| Formula | Symmetry | Case | Theory | Remark | Result |
|---|---|---|---|---|---|
| Ti2Co3Ga(10-10) surface | P-3m1 | film thickness 10.6 Å | WC | doubtful | work function 3.82 eV |
| Hg7STe6 | I-4m2 | Sb_Hg center (site 4 of 4), 1/14 substitution | r2SCAN meta-GGA | - | a-axis length 4.610 Å; c-axis lattice parameter 45.91 Å; mean dopant–neighbour distance over the 4 closest atoms 3.006 Å; change in average atomic volume 2.379 % |
| BaAs3(100) surface | P21/c | film thickness 12.9 Å | r2SCAN meta-GGA | - | ionization potential 3.75 eV |
| Ti6Pt7Al16 | Fm-3m | - | WC | - | near-Fermi-level density of states (DOS, window half-width ≈ 0.4 eV) 0.336 states/eV per atom |
| Mn4Co3Ni(100) surface | I4/mmm | film thickness 10.0 Å | r2SCAN meta-GGA | - | γ_surf 2.36 J m-2 |
| TiCrMnAl | F-43m | - | optB86b-vdW+SOC | - | near-Fermi-level density of states (DOS, window half-width ≈ 0.2 eV) 1.066 states/eV per atom; largest atomic spin magnetic moment 2.232 μ_B; largest single-atom μ_orb (magnitude) 0.022 μ_B |
| In2AlPAs2 | I-4m2 | - | HSE06 hybrid DFT | - | atomic volume 25.5 Å3/atom |
| VCrMnSi | F-43m | - | PET-OMat-S (machine-learned potential) | - | E_form -0.41 eV/atom |
| RhPt4Cu7 | P-3m1 | - | r2SCAN meta-GGA | - | E_form -0.10 eV/atom |
| MoSi2-type Ti2Pd | I4/mmm | Cd_Ti center, 1/18 substitution | DFT (PBEsol) | - | near-Fermi-level density of states (DOS, window half-width ≈ 0.4 eV) 0.863 states/eV per atom |
| K3ZrTa2O9 | P-3m1 | - | SOGGA11 | - | near-Fermi-level density of states (DOS, window half-width ≈ 0.4 eV) 0.432 states/eV per atom |
| RuSn8 | P-62m | - | rev-vdW-DF2 | - | E_form 0.03 eV/atom |
| LaLuGa2O6 | R32 | - | MACE-MPA-0 (machine-learned potential) | - | atomic volume 11.6 Å3/atom |
| Ir2RhAl3 | P4/mmm | neutral V_Ir center, supercell size: 24 atoms | r²SCAN+SOC | - | near-Fermi-level density of states (DOS, window half-width ≈ 0.4 eV) 0.255 states/eV per atom |
| Ti | P6/mmm | Re substituting for Ti (11-fold site), 1 in 36 | r²SCAN+rVV10+SOC | - | near-Fermi-level density of states (DOS, window half-width ≈ 0.4 eV) 1.069 states/eV per atom |
| KInGe2O6 | C2/c | - | r2SCAN meta-GGA | - | E_form -1.91 eV/atom |
| TiPd4Ni3Ge4(001) surface | P-42m | film thickness 12.8 Å | r2SCAN meta-GGA | doubtful | work function 4.62 eV |
| CoTeMoO6 | P21212 | - | HSE06 hybrid DFT | not the ground state | computed band gap 3.29 eV |
| Ba3Rh2BiO9 | P-3m1 | neutral C_i center, 30-atom cell, μ_i = μ_i(pure element) | optB88-vdW | doubtful: it includes the strain energy of another functional's geometry | defect formation energy -0.16 eV |
| ordered GeS0.5Te0.5 | R3m | neutral Ge_i center, 28-atom cell, μ_i = μ_i(pure element) | vdW-DF2 | doubtful: it includes the strain energy of another functional's geometry | defect formation energy 4.49 eV |
| Nb2MoCo | Fm-3m | Cr_Nb center, 1/16 substitution | DFT (PBEsol) | - | a-axis length 6.217 Å; mean dopant–neighbour distance over the 8 closest atoms 2.664 Å; change in average atomic volume -1.067 % |
| ZrRuIrAl | F-43m | neutral V_Zr center, 32-atom cell, μ_i = μ_i(pure element) | SevenNet-l3i5 (machine-learned potential) | - | defect formation energy 3.16 eV |
| InAl2As3 | Cc | - | optB86b-vdW | doubtful: it includes the strain energy of another functional's geometry | E_form -0.38 eV/atom |
| HgZnTe2 | P3m1 | - | HSE06 hybrid DFT | - | computed band gap 0.84 eV |